When a neutral Ba vacancy defect in barium zinc chromium oxide BaZnCr2O8 (#148) (48-atom cell, from the pure elements) is calculated with r2SCAN+rVV10, the defect formation energy is 11.95 eV.
We ran AM05 on a neutral In vacancy (site 4 of 5) in In5Ga2P5As2 (Imm2) (28-atom cell, from the pure elements) (remark: doubtful: it includes the strain energy of another functional's geometry) and found that its defect formation energy is 4.22 eV.